Computed values

An In atom (bonded to 4 O; to 5 O without the defect; 2.75 Å from the defect) at an O vacancy holding one H (charge +1; as H on metal; the missing O was bonded to 4 In; nearest metals In at 2.1 Å, In at 2.2 Å, In at 2.4 Å, In at 2.7 Å and Zn at 3.0 Å) in amorphous phase of In-Ga-Zn-O with 2:1:3 cation stoichiometry was studied in LAK on r2SCAN geometries (remark: such values missed their lab check, which had only other elements; a learned potential made the glass), where its C_Q(¹¹⁵In) equals -294 MHz. Within r2SCAN meta-GGA, an In atom (bonded to 5 O at 2.09 to 2.24 Å) in amorphous ternary oxide containing indium and zinc in a mole ratio of 5 to 1 (defect-free, quenched sample 7) (remark: such values missed their lab check, which had only other elements; a learned potential made the glass) is found to have a C_Q(¹¹⁵In) of -153 MHz and an electric field gradient asymmetry parameter of 0.66. Within r2SCAN meta-GGA, an In atom (bonded to 6 O at 2.11 to 2.26 Å) in amorphous ternary oxide containing indium and gallium in a mole ratio of 2 to 1 (defect-free, quenched sample 8) (remark: such values missed their lab check, which had only other elements; a learned potential made the glass) is found to have a C_Q(¹¹⁵In) of 114 MHz and an electric field gradient asymmetry parameter of 0.43. Within r2SCAN meta-GGA, an In atom (bonded to 5 O at 2.06 to 2.17 Å) in amorphous phase of In-Ga-Zn-O with 10:1:1 cation stoichiometry (defect-free, quenched sample 5) (remark: such values missed their lab check, which had only other elements; a learned potential made the glass; the sign means little, as η is near 1) is found to have a C_Q(¹¹⁵In) of -222 MHz and an electric field gradient asymmetry parameter of 0.99. Within LAK on r2SCAN geometries, an In atom (bonded to 5 O; to 6 O without the defect; 2.23 Å from the defect) at an O vacancy (charge +2; the missing O was bonded to 3 In and 1 Zn; nearest metals In at 2.2 Å, In at 2.4 Å, Zn at 2.7 Å, In at 2.7 Å and Zn at 2.9 Å) in amorphous phase of In-Ga-Zn-O with 3:1:1 cation stoichiometry (remark: such values missed their lab check, which had only other elements; a learned potential made the glass) is found to have a C_Q(¹¹⁵In) of 212 MHz. Within r2SCAN meta-GGA, an In atom (bonded to 6 O; 2.76 Å from the defect) at interstitial H (charge -1; as a hydroxyl; nearest metals Ga at 2.5 Å, Ga at 2.6 Å, In at 2.8 Å, Ga at 2.8 Å and Ga at 3.6 Å) in amorphous In-Ga-Zn oxide (In:Ga:Zn = 1:4:1) (remark: such values missed their lab check, which had only other elements; a learned potential made the glass; metals trap two of the electrons, and in HSE06 such forms are almost never as stable as charge +1; the sign means little, as η is near 1) is found to have a C_Q(¹¹⁵In) of -159 MHz and an electric field gradient asymmetry parameter of 0.97. Within r2SCAN meta-GGA, an In atom (bonded to 5 O at 2.05 to 2.24 Å) in amorphous phase of In-Ga-Zn-O with 3:2:1 cation stoichiometry (defect-free, quenched sample 4) (remark: such values missed their lab check, which had only other elements; a learned potential made the glass) is found to have a C_Q(¹¹⁵In) of 277 MHz and an electric field gradient asymmetry parameter of 0.34. An In atom (neighbours O at 2.07, 2.11, 2.15, 2.18, 2.26 and 2.40 Å; nearest metal In at 3.16 Å; 3.19 Å from the defect) at interstitial H (charge +1; as a hydroxyl; nearest metals In at 2.5 Å, In at 2.7 Å, In at 2.9 Å, In at 3.2 Å and In at 3.3 Å) in amorphous ternary oxide containing indium and gallium in a mole ratio of 3 to 1 was studied in LAK on r2SCAN geometries (remark: such values missed their lab check, which had only other elements; a learned potential made the glass), where its C_Q(¹¹⁵In) equals 194 MHz and its electric field gradient asymmetry parameter equals 0.73. Within r2SCAN meta-GGA, an In atom (bonded to 6 O at 2.05 to 2.28 Å) in amorphous In-Ga oxide (In:Ga = 1:2) (defect-free, quenched sample 7) (remark: such values missed their lab check, which had only other elements; a learned potential made the glass) is found to have a C_Q(¹¹⁵In) of -218 MHz and an electric field gradient asymmetry parameter of 0.77. An In atom (bonded to 5 O; 2.59 Å from the defect) at interstitial H (charge -1; as a hydroxyl; nearest metals In at 2.6 Å, Ga at 2.6 Å, In at 2.7 Å, Ga at 2.8 Å and In at 2.8 Å) in amorphous In-Ga-Zn oxide (In:Ga:Zn = 2:3:1) was studied in HSE06 on r2SCAN geometries (remark: such values missed their lab check, which had only other elements; a learned potential made the glass; metals trap two of the electrons, and in HSE06 such forms are almost never as stable as charge +1; includes a lasting rearrangement of the glass), where its C_Q(¹¹⁵In) equals 401 MHz. An In atom (bonded to 6 O; 2.82 Å from the defect) at interstitial H (charge -1; as a hydroxyl; nearest metals Zn at 2.5 Å, Zn at 2.8 Å, In at 2.8 Å, In at 2.8 Å and Zn at 2.8 Å) in amorphous phase of In-Ga-Zn-O with 5:1:3 cation stoichiometry was studied in LAK on r2SCAN geometries (remark: such values missed their lab check, which had only other elements; a learned potential made the glass; it may ionize in a larger cell; metals trap two of the electrons, and in HSE06 such forms are almost never as stable as charge +1; includes a lasting rearrangement of the glass), where its C_Q(¹¹⁵In) equals 292 MHz. Within HSE06 on r2SCAN geometries, an In atom (bonded to 5 O; 2.62 Å from the defect) at an O vacancy (charge +2; the missing O was bonded to 1 In and 2 Ga; nearest metals Ga at 2.4 Å, Ga at 2.6 Å, In at 2.6 Å, In at 3.0 Å and Ga at 3.1 Å) in amorphous ternary oxide containing indium and gallium in a mole ratio of 1 to 5 (remark: such values missed their lab check, which had only other elements; a learned potential made the glass; includes a lasting rearrangement of the glass) is found to have a C_Q(¹¹⁵In) of 439 MHz.